DFT results

## monoclinic Pb7Sn3 (C2/m, monoclinic)
DFT (r2SCAN) results
lowest zone-center optical phonon frequency (negative if imaginary): 19.67 cm^-1

## rhombohedral CsNa2As (R3m, rhombohedral)
DFT (LDA) results
N(E) within ~0.2 eV of EF: 0.298 states/eV per atom
avg. Fermi velocity vF: 1.284 10⁵ m/s

## monoclinic ordered Cs0.5K0.5BeBr3 (Cm, monoclinic), under biaxial strain of +1.5% in the (100) plane
DFT (r2SCAN) results
a: 14.03 Å
unit-cell edge length b: 7.533 Å
lattice parameter c: 6.260 Å
mass density: 3.360 g/cm3
average nearest-neighbor distance ⟨dNN⟩: 2.437 Å
shortest bond length from Br to its first coordination sphere: 2.152 Å

## hexagonal MgZrAu2Si2 (P-6m2, hexagonal)
MACE-MPA-0 (machine-learned potential) results
VRH shear modulus G: 50.50 GPa
isotropic Young's modulus in the Voigt–Reuss–Hill (VRH) scheme: 131.1 GPa
elastic modulus C11: 184.4 GPa
elastic modulus C12: 92.51 GPa
elastic modulus C13: 71.88 GPa
elastic modulus C33: 145.8 GPa

## tetragonal Cu2GaBS4 (I-4, tetragonal), +3% strain applied along the [100] axis
rev-vdW-DF2 results
strain energy Es: 3.667 meV/atom
uniaxial stress (tension positive): 2.459 GPa

## rhombohedral InAlS3 (R3m, rhombohedral), under biaxial strain of +2.25% in the (0001) plane
r2SCAN+D4 results
computed band gap Eg: 2.3 eV

## hexagonal LaAg2Al3 (P6/mmm, hexagonal)
HSE12s results
volume per atom: 20 Å³/atom

## LaHf3 (P-6m2)
rev-vdW-DF2 results
N(E) within ~0.2 eV of EF: 0.952 states/eV per atom
avg. Fermi velocity vF: 2.745 10⁵ m/s

## orthorhombic YAgSSe (Cmm2, orthorhombic)
PET-MAD-S 1.6 (machine-learned potential) results
lowest zone-center optical phonon frequency (negative if imaginary): 24.20 cm^-1

## tetragonal ZrPtPdZn (I-4m2, tetragonal)
r2SCAN-L results
N(E) within ~0.2 eV of EF: 0.426 states/eV per atom
avg. Fermi velocity vF: 2.610 10⁵ m/s

## orthorhombic LaMoN3 (Cmcm, orthorhombic)
mBEEF results
volume per atom: 15 Å³/atom

## tetragonal ordered MgSn0.5Si0.5P2 (I-4, tetragonal)
DFT (LDA) results
compression modulus: 71 GPa

## orthorhombic MgScInS4 (Imma, orthorhombic)
DFT (PBEsol) results
E_form: -1.3 eV per atom

## Ce2N2Se (P-3m1), -1% biaxial strain in the (0001) plane
PET-OMat-S (machine-learned potential) results
remark: without LO-TO splitting
top zone-centre optical mode: 440 cm^-1

## BaSrBiTaO6 (R3)
optB88-vdW results
effective mass of electrons: 0.56 m0

## tetragonal Mg2Ga (P4/nmm, tetragonal)
hybrid DFT (HSE06) results
computed band gap Eg: 0.0 eV